We ran HSE06 on the Al_Zr–Ti_Hf pair in ordered Hf0.5Zr0.5O2 (Pc) (polar orthorhombic phase, Hf and Zr in alternate (001) planes, charge -2, spin 1/2, about C1 symmetry, nucleus: O with 1 Ti at 2.03 Å, 1 Zr at 2.06 Å and 1 Hf at 2.11 Å, 2.03 Å from the atom with the most spin) and found that its ¹⁷O Fermi contact term is 4.38 MHz, its ¹⁷O dipolar hyperfine coupling T (A∥ = a_iso + 2T) is -1.73 MHz, its e²qQ/h for ¹⁷O is 1.80 MHz, its EFG asymmetry parameter η is 0.35, its local spin population from Voronoi analysis is 0.011 electrons and its s contribution to the site's PAW-sphere spin magnetisation is -0.001 electrons. When Hf on Al's site next to a vacancy of Al in α-Al2O3 (R-3c) (charge 0, spin 1, about C1 symmetry, nucleus: O with 4 Al at 1.85 to 2.08 Å, 2.29 Å from the atom with the most spin) is calculated with HSE06, the ¹⁷O Fermi contact term is -17.1 MHz, the ¹⁷O dipolar hyperfine coupling T (A∥ = a_iso + 2T) is -12.0 MHz, the e²qQ/h for ¹⁷O is 3.43 MHz, the EFG asymmetry parameter η is 0.72, the local spin population from Voronoi analysis is 0.138 electrons and the s contribution to the site's PAW-sphere spin magnetisation is 0.005 electrons. When the Sr_Hf–Y_Hf pair in o-HfO2 (Pca21) (charge 0, spin 1/2, about C1 symmetry, nucleus: O with 3 Hf at 2.06 to 2.22 Å and 1 O at 2.33 Å, 2.33 Å from the atom with the most spin) is calculated with r2SCAN on HSE06 geometries (remark: a lower, rearranged state exists; the electron may be partly the host's own; in a test radical the isotropic part was over 25% off the all-electron value), the ¹⁷O Fermi contact term is -50.7 MHz and the ¹⁷O dipolar hyperfine coupling T (A∥ = a_iso + 2T) is -40.8 MHz. When the Cl_O–H_i pair in baddeleyite (ZrO2) (charge +1, spin 1/2, on the O site with 3 Zr at a mean 2.09 Å, about C1 symmetry, nucleus: O with 4 Zr at 2.15 to 2.25 Å, 2.17 Å from the atom with the most spin) is calculated with r2SCAN on HSE06 geometries (remark: this charge is never the stable one; in a test radical the isotropic part was over 25% off the all-electron value), the ¹⁷O Fermi contact term is -2.13 MHz and the ¹⁷O dipolar hyperfine coupling T (A∥ = a_iso + 2T) is -2.91 MHz. We ran PBEsol on HSE06 geometries on V_Si in zircon-type HfSiO4 (charge +2, spin 2, about Cs symmetry, nucleus: O with 1 Si at 1.63 Å and 2 Hf at 2.13 to 2.32 Å, 2.2 Å from the atom with the most spin) (remark: a lower, rearranged state exists; the state is in doubt) and found that its ¹⁷O Fermi contact term is -18.3 MHz, its ¹⁷O dipolar hyperfine coupling T (A∥ = a_iso + 2T) is -5.84 MHz and its local spin population from Voronoi analysis is 0.152 electrons. When the Al_Ga–Ca_Ga pair in monoclinic Ga2O3 (charge +1, spin 1, on the Ga site with 6 O at a mean 2.00 Å and the Ga site with 6 O at a mean 2.00 Å, about C1 symmetry, nucleus: O with 1 Ga at 1.92 Å, 1 Al at 1.96 Å and 1 Ca at 2.31 Å, 3.71 Å from the atom with the most spin) is calculated with HSE06, the ¹⁷O Fermi contact term is -25.6 MHz, the ¹⁷O dipolar hyperfine coupling T (A∥ = a_iso + 2T) is -62.1 MHz, the e²qQ/h for ¹⁷O is -13.8 MHz, the EFG asymmetry parameter η is 0.57, the local spin population from Voronoi analysis is 0.831 electrons and the s contribution to the site's PAW-sphere spin magnetisation is 0.013 electrons.